DFT results

Formula; Symmetry; Theory; Result
Pd3PtAs2; Cmc21; DFT-r2SCAN; "number of 4p electrons per arsenic atom in filled states 3.4; barycentre of the filled part of the As 4p band referenced to the Fermi energy -4.86 eV"
hexagonal Ir7Sn4B3; P63/m, #176; DFT-r2SCAN; "number of 5d electrons per iridium atom in filled states 8.0; barycentre of the filled part of the Ir 5d band referenced to the Fermi energy -3.45 eV; number of 5s electrons per tin atom in filled states 1.4; barycentre of the filled part of the Sn 5s band referenced to the Fermi energy -8.16 eV; number of 5p electrons per tin atom in filled states 2.5; barycentre of the filled part of the Sn 5p band referenced to the Fermi energy -4.35 eV"
cubic Sc2CoNi; Fm-3m, #225; DFT-r2SCAN; "number of 3d electrons per scandium atom in filled states 2.0; barycentre of the filled part of the Sc 3d band referenced to the Fermi energy -2.04 eV; number of 3d electrons per cobalt atom in filled states 7.9; barycentre of the filled part of the Co 3d band referenced to the Fermi energy -2.05 eV; number of 3d electrons per nickel atom in filled states 8.8; barycentre of the filled part of the Ni 3d band referenced to the Fermi energy -2.47 eV"
HfTiInC; P-3m1; DFT-r2SCAN; "number of 5d electrons per hafnium atom in filled states 2.9; number of 3d electrons per titanium atom in filled states 2.8; barycentre of the filled part of the Ti 3d band referenced to the Fermi energy -2.12 eV; number of 5s electrons per indium atom in filled states 1.2; barycentre of the filled part of the In 5s band referenced to the Fermi energy -5.39 eV; number of 5p electrons per indium atom in filled states 2.3"
orthorhombic Fe5CuAl6; Cmmm, #65; DFT-r2SCAN; "number of 3d electrons per iron atom in filled states 6.9; barycentre of the filled part of the Fe 3d band referenced to the Fermi energy -2.68 eV; number of 3d electrons per copper atom in filled states 9.7; barycentre of the filled part of the Cu 3d band referenced to the Fermi energy -4.01 eV; number of 3p electrons per aluminum atom in filled states 2.5; barycentre of the filled part of the Al 3p band referenced to the Fermi energy -4.26 eV"
tetragonal Zr3InN; P4/mbm, #127; DFT-r2SCAN; "number of 4d electrons per zirconium atom in filled states 2.9; barycentre of the filled part of the Zr 4d band referenced to the Fermi energy -2.20 eV; number of 5s electrons per indium atom in filled states 1.1; barycentre of the filled part of the In 5s band referenced to the Fermi energy -6.51 eV; number of 5p electrons per indium atom in filled states 2.5; barycentre of the filled part of the In 5p band referenced to the Fermi energy -2.47 eV"
orthorhombic NaTlGeO4; Pnma, #62; DFT-r2SCAN; "number of 6s electrons per thallium atom in filled states 0.8; band center ε_6s − E_VBM of occupied Tl states -5.10 eV; number of 6p electrons per thallium atom in filled states 0.7; band center ε_6p − E_VBM of occupied Tl states -2.75 eV; number of 4s electrons per germanium atom in filled states 0.6; band center ε_4s − E_VBM of occupied Ge states -6.26 eV"
orthorhombic NiPd6Cu2; Fmmm, #69; DFT-r2SCAN; "number of 3d electrons per nickel atom in filled states 8.6; barycentre of the filled part of the Ni 3d band referenced to the Fermi energy -2.16 eV; number of 4d electrons per palladium atom in filled states 9.4; barycentre of the filled part of the Pd 4d band referenced to the Fermi energy -2.61 eV; number of 3d electrons per copper atom in filled states 9.8; barycentre of the filled part of the Cu 3d band referenced to the Fermi energy -2.16 eV"
cubic MnCoIrGa; F-43m, #216; DFT-r2SCAN; "number of 4s electrons per gallium atom in filled states 1.2; barycentre of the filled part of the Ga 4s band referenced to the Fermi energy -7.87 eV; number of 4p electrons per gallium atom in filled states 2.6; barycentre of the filled part of the Ga 4p band referenced to the Fermi energy -4.32 eV"
monoclinic CeP2; P21/c, #14; DFT-r2SCAN; "number of 5d electrons per cerium atom in filled states 2.1; barycentre of the filled part of the Ce 5d band referenced to the Fermi energy -3.38 eV; number of 4f electrons per cerium atom in filled states 1.2; barycentre of the filled part of the Ce 4f band referenced to the Fermi energy -0.40 eV; number of 3p electrons per phosphorus atom in filled states 3.5; barycentre of the filled part of the P 3p band referenced to the Fermi energy -3.34 eV"
Sc2Ru5ZnSi2; P4/mbm; DFT-r2SCAN; "number of 3p electrons per silicon atom in filled states 2.7; barycentre of the filled part of the Si 3p band referenced to the Fermi energy -4.21 eV"
tetragonal ordered ZrPdCuIn0.5Al0.5; P-4m2, #115; DFT-r2SCAN; "number of 4d electrons per zirconium atom in filled states 3.1; barycentre of the filled part of the Zr 4d band referenced to the Fermi energy -2.46 eV; number of 4d electrons per palladium atom in filled states 9.2; barycentre of the filled part of the Pd 4d band referenced to the Fermi energy -3.70 eV; number of 3d electrons per copper atom in filled states 9.7; barycentre of the filled part of the Cu 3d band referenced to the Fermi energy -3.22 eV"
hexagonal Zr3Pd2PtAl3; P-62m, #189; DFT-r2SCAN; "number of 3p electrons per aluminum atom in filled states 2.4; barycentre of the filled part of the Al 3p band referenced to the Fermi energy -2.98 eV"
Rb2Pu2TiS6; C2/m; r²SCAN+rVV10; "number of 4p electrons per rubidium atom in filled states 6.0; band center ε_4p − E_VBM of occupied Rb states -11.72 eV; number of 6d electrons per plutonium atom in filled states 2.1; number of 5f electrons per plutonium atom in filled states 5.3; band center ε_5f − E_VBM of occupied Pu states -0.89 eV; number of 3d electrons per titanium atom in filled states 2.5"
monoclinic BaCa2Si2; P21/m, #11; DFT-r2SCAN; "number of 5p electrons per barium atom in filled states 6.0; barycentre of the filled part of the Ba 5p band referenced to the Fermi energy -13.82 eV; number of 3p electrons per silicon atom in filled states 4.0; barycentre of the filled part of the Si 3p band referenced to the Fermi energy -1.33 eV"
rhombohedral TlSeO4; R-3, #148; DFT-r2SCAN; "number of 2p electrons per oxygen atom in filled states 4.8; band center ε_2p − E_VBM of occupied O states -2.39 eV"
tetragonal ordered SrAu2Sn0.5Ge1.5; P-4m2, #115; DFT-r2SCAN; "number of 4s electrons per germanium atom in filled states 1.7; barycentre of the filled part of the Ge 4s band referenced to the Fermi energy -8.50 eV; number of 4p electrons per germanium atom in filled states 3.2; barycentre of the filled part of the Ge 4p band referenced to the Fermi energy -3.17 eV"
trigonal TlPdIO6; P312, #149; DFT-r2SCAN; "number of 6s electrons per thallium atom in filled states 1.9; band center ε_6s − E_VBM of occupied Tl states -2.09 eV; number of 6p electrons per thallium atom in filled states 0.4; band center ε_6p − E_VBM of occupied Tl states -3.25 eV; number of 4d electrons per palladium atom in filled states 7.9; band center ε_4d − E_VBM of occupied Pd states -3.70 eV"
CaY2PtO6; P21/c; DFT-r2SCAN; "number of 4d electrons per yttrium atom in filled states 1.2; band center ε_4d − E_VBM of occupied Y states -3.44 eV; number of 5d electrons per platinum atom in filled states 7.6; band center ε_5d − E_VBM of occupied Pt states -3.62 eV; number of 2p electrons per oxygen atom in filled states 5.0; band center ε_2p − E_VBM of occupied O states -3.01 eV"
LaNiAl5; P4/mmm; DFT-r2SCAN; "number of 5d electrons per lanthanum atom in filled states 3.0; barycentre of the filled part of the La 5d band referenced to the Fermi energy -2.63 eV; number of 4f electrons per lanthanum atom in filled states 0.2; barycentre of the filled part of the La 4f band referenced to the Fermi energy -1.60 eV; number of 3d electrons per nickel atom in filled states 8.9; barycentre of the filled part of the Ni 3d band referenced to the Fermi energy -2.68 eV"
triclinic C5H11Cl2NO2PtS; P1, #1; r²SCAN+rVV10; "number of 2p electrons per carbon atom in filled states 2.8; band center ε_2p − E_VBM of occupied C states -5.49 eV; number of 2p electrons per oxygen atom in filled states 4.6; band center ε_2p − E_VBM of occupied O states -4.85 eV; number of 3p electrons per sulfur atom in filled states 3.7; band center ε_3p − E_VBM of occupied S states -3.76 eV"
NaEuGeO4; Pnma; DFT-r2SCAN; "number of 5d electrons per europium atom in filled states 1.1; band center ε_5d − E_VBM of occupied Eu states -2.86 eV; number of 4f electrons per europium atom in filled states 6.2; band center ε_4f − E_VBM of occupied Eu states -0.95 eV; number of 4s electrons per germanium atom in filled states 0.6; band center ε_4s − E_VBM of occupied Ge states -6.69 eV"
orthorhombic Sc6Ir5Ag; Immm, #71; DFT-r2SCAN; "number of 3d electrons per scandium atom in filled states 1.9; barycentre of the filled part of the Sc 3d band referenced to the Fermi energy -2.80 eV; number of 5d electrons per iridium atom in filled states 8.1; barycentre of the filled part of the Ir 5d band referenced to the Fermi energy -2.98 eV; number of 4d electrons per silver atom in filled states 9.7; barycentre of the filled part of the Ag 4d band referenced to the Fermi energy -5.78 eV"
trigonal Mg2RuGa6; P-3m1, #164; DFT-r2SCAN; "number of 4d electrons per ruthenium atom in filled states 7.7; barycentre of the filled part of the Ru 4d band referenced to the Fermi energy -2.20 eV; number of 4s electrons per gallium atom in filled states 1.1; barycentre of the filled part of the Ga 4s band referenced to the Fermi energy -6.57 eV; number of 4p electrons per gallium atom in filled states 2.3; barycentre of the filled part of the Ga 4p band referenced to the Fermi energy -3.96 eV"